First-principles data

formula & space group & case & functional & remark & ¹⁷⁷Hf HFC principal value A$_{ii}$ (lowest in magnitude) [MHz] & principal component of A(¹⁷⁷Hf) with the second-largest magnitude [MHz] & ¹⁷⁷Hf principal hyperfine coupling constant (largest in magnitude) [MHz] \\
\hline
monoclinic hafnium dioxide & P2$_1$/c, #14 & H$_{i}$–La$_{Hf}$ center, charge -1, spin 1/2, about C1 symmetry, nucleus: Hf with 7 O at 2.07 to 2.27 Å, 3.15 Å from the atom with the most spin & HSE06 & hardly checked against measurements for such a metal; this charge is never the stable one; the orbital term is left out, and may be large; the isotropic part lacks core polarization & -6.67 & -24.5 & -28.4 \\